Calculated properties

## CsZn4P3 in P4/mmm
DFT-LDA results
theoretical energy of the lowest unoccupied state relative to the highest occupied state: 0.000 eV

## rhombohedral calcium uranate
DFT (PBEsol) results
average high-frequency dielectric constant: 6.218
long-wavelength index of refraction (isotropic average): 2.494
extraordinary minus ordinary refractive index: -0.327

## intermetallic Zr5Ru6Al in Immm, neutral ruthenium-on-zirconium antisite defect (site 3 of 3), simulation box of 24 atoms
MS0 results
average DOS within approximately ±0.4 eV of the Fermi level: 0.394 states/eV per atom

## intermetallic BaGa4 in I4/mmm, lead replacing gallium (4-fold site), site fraction 1/20
r2SCAN meta-GGA results
average DOS within approximately ±0.4 eV of the Fermi level: 0.245 states/eV per atom